Simulation summary

| formula | symmetry | case | functional | volume strain ε$_{V}$ [%] |
|---|---|---|---|---|
| B7N5P2 | I-4m2 | at 20 GPa | r2SCAN meta-GGA | -5.979 |
| Na$_{2}$MgSnSe$_{4}$ | I-4, No. 82 | at 1.5 GPa | r2SCAN meta-GGA | -7.713 |
| CaGa$_{3}$Al | I4mm, No. 107 | at 4 GPa | r2SCAN meta-GGA | -5.686 |
| hafnium indium carbide MAX phase | - | at 8 GPa | r2SCAN meta-GGA | -5.025 |
| InGa$_{6}$P$_{7}$ | R3m, No. 160 | at 4 GPa | r2SCAN meta-GGA | -4.250 |
| ZnNbF6 | P312 | at 20 GPa | r2SCAN meta-GGA | -18.35 |
| BaCaAu$_{2}$Ag$_{2}$ | P-3m1, No. 164 | at 2 GPa | r2SCAN meta-GGA | -3.632 |
| Sr$_{4}$GeS$_{5}$ | I4, No. 79 | at 2 GPa | HSE06 hybrid DFT | -3.771 |
| GaAl$_{2}$P$_{2}$As | P3m1, No. 156 | at 2 GPa | r2SCAN meta-GGA | -2.246 |
| MgLi2SnTe4 | I-4 | at 3 GPa | HSE06 hybrid DFT | -9.287 |
| In$_{5}$N$_{4}$P | R3m, No. 160 | at 20 GPa | r2SCAN meta-GGA | -12.11 |
| GaGe2Sb | I-42d | at 3 GPa | r2SCAN meta-GGA | -4.565 |
| Ti$_{4}$NbCo$_{5}$ | P4/mmm, No. 123 | at 4.5 GPa | r2SCAN meta-GGA | -2.529 |
| zinc orthosilicate phase II | - | at 9 GPa | r2SCAN meta-GGA | -5.529 |
| ZnSiAs2 | R3m | at 3 GPa | r2SCAN meta-GGA | -3.832 |
| SnGe$_{2}$C | R3m, No. 160 | at 6 GPa | r2SCAN meta-GGA | -5.555 |